Computed values

Task: estimate the DFT-r2SCAN result for rhombohedral Li8TaNb7O24 (R3).
Answer: polaron effective mass m*p (electron) 8.4 mₑ

Q: What does DFT-r2SCAN give for monoclinic Zn2MoO4(SeO3) (P2_1)?
A: The polaron effective mass m*p (electron) is 14 mₑ.

Q: What does DFT-r2SCAN give for MgCdSi2As4 (I-4)?
A: The polaron effective mass m*p (electron) is 0.29 mₑ and the hole polaron effective mass is 0.35 mₑ.

Q: What does DFT-r2SCAN give for LaTaN3 (Cm)?
A: The polaron effective mass m*p (electron) is 1.1 mₑ.

Q: What does r2SCAN+rVV10 and r2SCAN give for tetragonal KPrTe4 (P4/nbm)?
A: The polaron effective mass m*p (electron) is 0.55 mₑ.

Q: What does DFT-r2SCAN give for orthorhombic Ca2ZrS4 (Pbam)?
A: The polaron effective mass m*p (electron) is 1.6 mₑ and the hole polaron effective mass is 1.7 mₑ.

Q: What does DFT-r2SCAN give for trigonal Ba3ZnNb2O9 (P-3m1)?
A: The polaron effective mass m*p (electron) is 2.3 mₑ.

Q: What does DFT-r2SCAN give for B8O (Cm)?
A: The polaron effective mass m*p (electron) is 1.3 mₑ.

Task: estimate the DFT-r2SCAN result for BaY2ZnO5 (Pnma).
Answer: polaron effective mass m*p (electron) 2.4 mₑ and hole polaron effective mass 2.9 mₑ

Q: What does r2SCAN+rVV10 and r2SCAN give for Rb2Se2 (P-62m)?
A: The polaron effective mass m*p (electron) is 0.93 mₑ.

Q: What does r2SCAN+rVV10 and r2SCAN give for triclinic BiAlBr6 (P-1)?
A: The polaron effective mass m*p (electron) is 2.6 mₑ.

Task: estimate the DFT-r2SCAN result for Hf7ZrO16 (I-4m2).
Answer: polaron effective mass m*p (electron) 3.0 mₑ